Ta2PtAl3 in P63/mmc by EAM (force field) (remark: doubtful: it relaxed to a cell whose proportions differ from the given one's by over 8%) → bulk modulus B 134 GPa
orthorhombic AlIn2Sb3 in Imm2, (010)-oriented surface, 13.5 Å thick layer by r2SCAN → ionization potential 4.81 eV